La2Pd2Pt2AgGa3 [I212121] by HISS (remark: doubtful: it includes the strain energy of another functional's geometry) -> energy of mixing from La2Pd4AgGa3 and La2Pt4AgGa3 in the P-4m2 structure -4.656 meV/atom